{"formula": "Ba₄Sr₄Cu₇CoO₂₄", "sg": "Cm", "xc": "DFT-r2SCAN", "mean Bader charge (Ba) [e]": 1.59, "mean Bader charge (Sr) [e]": 1.64, "mean Bader charge (Cu) [e]": 1.41, "mean Bader charge (Co) [e]": 1.75, "mean Bader charge (O) [e]": -1.02}
{"formula": "Y3Al5S12", "sg": "Ia-3d", "xc": "DFT-r2SCAN", "bulk over shear modulus": 2.05, "longitudinal sound speed [km/s]": 6.63, "transverse sound speed [km/s]": 3.60, "mean sound speed [km/s]": 4.02, "Debye temperature [K]": 437, "minimum lattice thermal conductivity [W/(m K)]": 1.0}
{"formula": "MgV₃O₄F₄", "sg": "Pm", "xc": "r2SCAN+U", "formation energy [eV per atom]": -2.9}
{"formula": "MnFe2", "sg": "I41/amd", "xc": "DFT-r2SCAN", "magnetic moment [μB per atom]": 0.0}
{"formula": "PrCo₂B₂C", "sg": "I4/mmm", "xc": "DFT-r2SCAN", "shear modulus [GPa]": 85.0, "Young's modulus [GPa]": 219, "Poisson ratio": 0.29, "density [g/cm³]": 7.03, "hydrostatic bulk modulus [GPa]": 170, "universal anisotropy index": 0.48}
{"formula": "LaMg3Zn3", "sg": "P63/m", "xc": "DFT-r2SCAN", "shear modulus [GPa]": 8.5, "Young's modulus [GPa]": 23.9, "Poisson ratio": 0.41, "density [g/cm³]": 4.49, "hydrostatic bulk modulus [GPa]": 42.8, "universal anisotropy index": 13}
{"formula": "La₄IrAsSe₂", "sg": "P2/m", "case": "193Ir Mössbauer resonance", "xc": "r2SCAN+rVV10", "isomer shift against Ir metal (Ir) [mm/s]": 3.67}
{"formula": "Zr₂BBr₂", "sg": "R3̄m", "xc": "r2SCAN+rVV10", "colour CIELAB (L*)": 56, "colour CIELAB (a*)": 15, "colour CIELAB (b*)": 7, "colour CIELAB (C*)": 16}
{"formula": "YCu₂Ga₃", "sg": "C2/m", "xc": "DFT-r2SCAN", "resistivity times mean free path along worst axis [×10⁻¹⁶ Ω m²]": 28.8}
{"formula": "PaAsSe", "sg": "I4/mmm", "xc": "DFT-r2SCAN", "calculated band gap [eV]": 0.0}
{"formula": "NiPS", "sg": "Pmn2₁", "xc": "DFT-r2SCAN", "resistivity times mean free path along worst axis [×10⁻¹⁶ Ω m²]": 19.8, "spin polarisation of current [%]": 27}
{"formula": "C₂₀H₂₂O₆", "sg": "C2", "xc": "r2SCAN+rVV10", "elastic constant (C44) [GPa]": 7.2, "elastic constant (C55) [GPa]": 6.0, "elastic constant (C66) [GPa]": 9.1, "elastic constant (C15) [GPa]": 0.3, "elastic constant (C25) [GPa]": -0.7, "elastic constant (C35) [GPa]": 1.9}
{"formula": "Ba3CrNb2O9", "sg": "P-3m1", "xc": "r2SCAN+U", "magnetisation [T]": 0.12, "spin polarisation at Fermi level [%]": -100}
{"formula": "PbAm₃I₈", "sg": "P3m1", "xc": "r2SCAN+rVV10 shifted to the HSE06 gap", "calculated onset above band gap [eV]": 0.26, "onset of direct absorption at 10 per μm [eV]": 1.86, "direct absorption at 589 nm [per μm]": 12, "efficiency of an ideal solar cell 0.5 μm thick by direct absorption [%]": 24.0}
{"formula": "PdSc₃O₆", "sg": "R3̄", "xc": "DFT-r2SCAN", "elastic constant (C11) [GPa]": 257, "elastic constant (C12) [GPa]": 110, "elastic constant (C13) [GPa]": 149, "elastic constant (C33) [GPa]": 276, "elastic constant (C44) [GPa]": 74.8, "elastic constant (C14) [GPa]": -4.9}
{"formula": "MgAl₂SnO₆", "sg": "R3", "xc": "r2SCAN + spin-orbit coupling", "valence spin splitting [meV]": 7, "conduction spin splitting [meV]": 0.00}
{"formula": "MgGaN", "sg": "P4/nmm", "xc": "DFT-r2SCAN", "remark": "metallic, and in good metals electrons carry most of the heat", "bulk over shear modulus": 1.49, "longitudinal sound speed [km/s]": 6.76, "transverse sound speed [km/s]": 4.03, "mean sound speed [km/s]": 4.46, "Debye temperature [K]": 572, "minimum lattice thermal conductivity [W/(m K)]": 1.5}
{"formula": "Ba3HfNb4O15", "sg": "P4bm", "xc": "DFT-r2SCAN", "quadrupole coupling size (Nb) [MHz]": 65.7, "highest NQR line (Nb) [MHz]": 10.9}
{"formula": "Sr₅Bi₃", "sg": "P6₃/mcm", "xc": "r2SCAN+rVV10", "magnetisation [T]": 0.037, "spin polarisation at Fermi level [%]": 27}
{"formula": "BaAu3In3", "sg": "Pmmn", "xc": "DFT-r2SCAN", "states at the Fermi level [per eV per atom]": 0.38}
{"formula": "SbAsSe₃", "sg": "P2₁/m", "xc": "r2SCAN+rVV10", "electrons per atom (filled shells, Se 4p)": 4.3, "band centre from the valence band top (filled shells, Se 4p) [eV]": -2.77}
{"formula": "W₂NiRh", "sg": "Pmm2", "xc": "DFT-r2SCAN", "plasma frequency [eV]": 5.52, "rms Fermi velocity [×10⁵ m/s]": 5.05, "resistivity times mean free path [×10⁻¹⁶ Ω m²]": 8.59, "lowest plasma frequency [eV]": 4.24, "highest plasma frequency [eV]": 6.91, "resistivity times mean free path along best axis [×10⁻¹⁶ Ω m²]": 6.04}
{"formula": "RbBa₂LaTe₄", "sg": "P2/m", "xc": "r2SCAN+rVV10", "electron mass (along b) [m_e]": 0.33, "electron mass (along [101]) [m_e]": 0.34, "electron mass (along [10−1]) [m_e]": 3.6}
{"formula": "SrPtZnAl", "sg": "R3m", "xc": "DFT-r2SCAN", "width of hyperbolic range [eV]": 0.00, "mean interband ε2 from 800 to 2500 nm": 30}